First-principles data

[SCAN] Ba2TeSe2S in P1 (remark: doubtful: it includes the strain energy of another functional's geometry): E_mix (ref. Ba₂Se₃S and Ba₂Te₃S, both P1) = 0.812 meV per atom
[DD-RSH-CAM] monoclinic Tl₂BaCd₂O₄ in C2/m: computed E_g (direct) = 2.858 eV
[rMS-RPBEl] rhombohedral Re₄S₄Te₃Se in R3m, (0001)-plane biaxial strain: +1%: strain energy = 2.080 meV per atom, average in-plane normal stress (+ tensile, − compressive) = 1.611 GPa
[r2SCAN+SOC] trigonal MoCo₂Au₂ in P3̄m1: D(E) averaged from about 0.2 eV below to about 0.2 eV above E_F = 0.823 states/eV per atom, largest local spin magnetic moment μ_spin = 1.824 μB, maximum absolute local orbital moment = 0.084 μB
[DFT (PBEsol)] orthorhombic CsK₂Br₃ in Immm, under an applied pressure of 2 GPa: static dielectric constant ε_0 = 5
[PET-MAD-S 1.6 (machine-learned potential)] tetragonal BeHgGeTe₄ in I4̄: lowest optical-branch frequency at the BZ center (negative for an imaginary mode) = 44.57 cm-1
[r2SCAN+rVV10] orthorhombic NbCu₅ in Cmmm: D(E) averaged from about 0.2 eV below to about 0.2 eV above E_F = 0.369 states/eV per atom
[rVV10] Ti2SnSSe5 in P3m1: formation energy from the elements = -0.8 eV/atom